Computed values

| compound | case | theory | remark | result |
|---|---|---|---|---|
| Pmc2₁ MgZnO₂ with an Al-for-Zn substitution level of 3.12% (6.6×10²⁰ cm⁻³) | ordered alloy, periodic array of neutral dopants, at the undoped r2SCAN lattice, no spin-orbit coupling | DFT (r2SCAN) | not checked against measurements | relative band velocity at EF (doped/undoped, with the dopant-array band-folding correction) 1; spectral weight retained by the unfolded band at EF 99 %; Al-derived fraction of the band at the Fermi level EF 0.5 %; wavefunction weight of the undoped band on the replaced atom at kF 1.0 % |
| Zn2SnO4 (P4122) with Mo on 6.25% of the Zn sites (1.5×10²¹ cm⁻³) | periodic array of neutral dopants, site beside 6 O, at the undoped r2SCAN lattice, no spin-orbit coupling | LAK on r2SCAN geometries | not checked against measurements | relative band velocity at EF (doped/undoped, with the dopant-array band-folding correction) 0.96; spectral weight retained by the unfolded band at EF 97 %; Mo-derived fraction of the band at the Fermi level EF 2.0 %; wavefunction weight of the undoped band on the replaced atom at kF 1.1 % |
| Hf_Ti-doped TiO₂ anatase (I41/amd) at 6.25% Ti-site occupancy (1.8×10^21 cm^-3) | periodic array of neutral dopants, at the undoped r2SCAN lattice, no spin-orbit coupling | TASK on r2SCAN geometries | not checked against measurements | CB group velocity divided by that of the pristine host, corrected for supercell folding and taken at the level one electron per impurity atom would reach 1.02; unfolded CB spectral weight at EF assuming 1 e⁻ per dopant 92 %; Hf-projected weight of the conduction band at the EF expected for one electron per dopant 0.3 %; percentage contribution of the replaced atom to the undoped conduction band, at the level it would fill to if each dopant gave one electron 6.0 % |
| rutile GeO2 (P42/mnm) with Ce on 2.08% of the Ge sites (7.5×10²⁰ cm⁻³) | periodic array of neutral dopants, at the undoped r2SCAN lattice, site symmetry mmm, no spin-orbit coupling | LAK on r2SCAN geometries | not checked against measurements; another form is close in energy, and other methods may prefer it | CB group velocity divided by that of the pristine host, corrected for supercell folding and taken at the level one electron per impurity atom would reach 0.96; unfolded CB spectral weight at EF assuming 1 e⁻ per dopant 86 %; Ce-projected weight of the conduction band at the EF expected for one electron per dopant 3.4 %; percentage contribution of the replaced atom to the undoped conduction band, at the level it would fill to if each dopant gave one electron 1.2 % |
| Si_Sn-doped Zn₂SnO₄ (P₄₁₂₂) at 12.5% site fraction, 1.5×10²¹ Si/cm³ | periodic array of neutral dopants, at the undoped r2SCAN lattice, no spin-orbit coupling | DFT (r2SCAN) | not checked against measurements | CB group velocity divided by that of the pristine host, corrected for supercell folding and taken at the level one electron per impurity atom would reach 0.99; unfolded CB spectral weight at EF assuming 1 e⁻ per dopant 97 %; Si-projected weight of the conduction band at the EF expected for one electron per dopant 0.6 %; percentage contribution of the replaced atom to the undoped conduction band, at the level it would fill to if each dopant gave one electron 2.7 % |
| wurtzite CdS (P63mc) with Br on 1.39% of the S sites (2.8×10²⁰ cm⁻³) | periodic array of neutral dopants, at the undoped r2SCAN+rVV10 lattice, no spin-orbit coupling | LAK on r2SCAN geometries | not checked against measurements | relative band velocity at EF (doped/undoped, with the dopant-array band-folding correction) 0.99; spectral weight retained by the unfolded band at EF 99 %; Br-derived fraction of the band at the Fermi level EF 0.7 %; wavefunction weight of the undoped band on the replaced atom at kF 0.7 % |
| GaN (P63mc) with Hf on 1.39% of the Ga sites (6.1×10²⁰ cm⁻³) | periodic array of neutral dopants, at the undoped r2SCAN lattice, no spin-orbit coupling | TASK on r2SCAN geometries | not checked against measurements | relative band velocity at EF (doped/undoped, with the dopant-array band-folding correction) 0.99; spectral weight retained by the unfolded band at EF 98 %; Hf-derived fraction of the band at the Fermi level EF 0.6 %; wavefunction weight of the undoped band on the replaced atom at kF 0.5 % |
| 4H polytype of SiC (P6₃mc) with thallium substituted for 2.78% of its carbon atoms (1.3×10²¹ dopants per cm³) | periodic array of neutral dopants, site beside 4 Si (hexagonal), at the undoped r2SCAN lattice, site symmetry 3m, no spin-orbit coupling | HSE06 on r2SCAN geometries | not checked against measurements; another form is close in energy, and other methods may prefer it | normalized valence-band group velocity (to the undoped band), corrected for dopant-superlattice folding, at the one-hole-per-dopant level 0.91; spectral weight retained by the unfolded valence band at the level one hole per dopant would reach 77 %; fraction of valence-band states on Tl at the Fermi energy set by one hole per dopant 0.4 %; pristine-crystal projected weight of the VB on the substituted atom at the level one hole per dopant would reach 2.1 % |
| Nb-substituted 2H-MoTe₂ (P63/mmc, 4.17% of Mo replaced, N_Nb = 5.4×10²⁰ cm⁻³) | bulk layered crystal, periodic array of neutral dopants, at the undoped r2SCAN+rVV10 lattice, no spin-orbit coupling | TASK on r2SCAN+rVV10 geometries | not checked against measurements | relative band velocity at EF (doped/undoped, with the dopant-array band-folding correction) 0.93; spectral weight retained by the unfolded band at EF 80 %; Nb-derived fraction of the band at the Fermi level EF 5.8 %; wavefunction weight of the undoped band on the replaced atom at kF 3.0 % |
| γ-InSe (R3m) with Cl on 2% of the Se sites (3.4×10²⁰ cm⁻³) | bulk layered crystal, periodic array of neutral dopants, site beside 3 In (in its layer's upper half, along z), at the undoped r2SCAN+rVV10 lattice, no spin-orbit coupling | r2SCAN on r2SCAN+rVV10 geometries | not checked against measurements | relative band velocity at EF (doped/undoped, with the dopant-array band-folding correction) 0.94; spectral weight retained by the unfolded band at EF 81 %; Cl-derived fraction of the band at the Fermi level EF 3.9 %; wavefunction weight of the undoped band on the replaced atom at kF 0.7 % |
| GaP (F-43m) with Te replacing 1.56% of the P atoms (3.9×10²⁰ cm⁻³) | periodic array of neutral dopants, at the undoped r2SCAN lattice, no spin-orbit coupling | LAK on r2SCAN geometries | not checked against measurements | relative band velocity at EF (doped/undoped, with the dopant-array band-folding correction) 1; spectral weight retained by the unfolded band at EF 94 %; Te-derived fraction of the band at the Fermi level EF 1.8 %; wavefunction weight of the undoped band on the replaced atom at kF 0.6 % |
| P-4m2 GaAlAs₂ doped with 1.4×10²¹ cm⁻³ Si (12.5% of the Ga sites) | ordered alloy, periodic array of neutral dopants, at the undoped r2SCAN lattice, no spin-orbit coupling | LAK on r2SCAN geometries | not checked against measurements | relative band velocity at EF (doped/undoped, with the dopant-array band-folding correction) 1; spectral weight retained by the unfolded band at EF 87 %; Si-derived fraction of the band at the Fermi level EF 11 %; wavefunction weight of the undoped band on the replaced atom at kF 6.1 % |
| wurtzite CdSe, space group P6₃mc (No. 186), doped with In at 2.78% of the Cd sites (4.9×10^20 cm^-3) | periodic array of neutral dopants, at the undoped r2SCAN+rVV10 lattice, no spin-orbit coupling | TASK on r2SCAN geometries | not checked against measurements; the mass is rough, as the band is strongly mixed | relative band velocity at EF (doped/undoped, with the dopant-array band-folding correction) 0.85 |
| InGaZnO₄ (R3m) doped with thallium to 7.7×10²⁰ atoms/cm³ (6.25% of the zinc sites) | crystal with Ga and Zn in separate layers, periodic array of neutral dopants, at the undoped r2SCAN lattice, no spin-orbit coupling | LAK on r2SCAN geometries | not checked against measurements; the mass is rough, as the band is strongly mixed | relative band velocity at EF (doped/undoped, with the dopant-array band-folding correction) 0.88 |